DFT results

Calculations on tetragonal Zr5O6S4 in I4/mmm with G0W0 from r2SCAN, before the exciton yield a calculated G₀W₀ quasiparticle gap (excitonic effects neglected) of 2.19 eV.
With DFT (r2SCAN), we obtain for rhombohedral LuMo(PO4)3 in R3c a volume per atom of 15 Å³/atom.
Calculations on Pd5Tl in C2/m with DFT (r2SCAN) yield a mass per unit volume of 12.72 g/cm3, an E_hull (compound itself excluded from the hull) of 37 meV/atom, a cohesive energy (E_coh) of 3.89 eV atom⁻¹ and an electronic density of states at the Fermi level N(E_F) of 0.91 per eV per atom.
Calculations on tetragonal lead chloride iodide (PbICl) in P4/nmm with r2SCAN+rVV10 yield an E_form of -1.1 eV atom⁻¹.
Calculations on rhombohedral silicon sesquioxide (Si2O3) in R32 with r2SCAN+rVV10 yield an E_form of -2.6 eV atom⁻¹.
With G0W0 from r2SCAN (with r2SCAN's spin-orbit coupling added), we obtain for trigonal BeGaAlSbAsTe in P3m1 a calculated E_g^dir (G0W0+SOC) of 1.19 eV and a calculated difference between the direct and fundamental band gaps (G0W0+SOC) of 0.00 eV.
Calculations on the (100) surface of PrTiO3 in Pnma with DFT (r2SCAN) (remark: on (100), N next to Pr and Ti, H to O) yield a r2SCAN dissociative adsorption energy of NH3 (adjacent fragments) of -1.20 eV.
With DFT (r2SCAN), we obtain for the (210) surface of Ti2MoFe in Fm-3m a γ_surf of 2.4 J m-2.
Calculations on trigonal Ir28Zn28B in P3 with DFT (r2SCAN) yield a calculated energy band gap of 0.0 eV.
With r2SCAN+rVV10, we obtain for monoclinic Sc5O7(31-1) in C2/m a work function φ of 1.9 eV.
Calculations on trigonal Hg2GeI6 in P-3m1 with r2SCAN+D4 yield a flatness of the crystal's equilibrium form of 1.19, an elongation of the equilibrium crystal shape of 1 and a formation energy E_f of 5 nm NPs of -0.266 eV atom⁻¹.
Calculations on monoclinic LuAlTe3 in C2/m with HSE06+D3 yield an E_form of -0.9 eV atom⁻¹.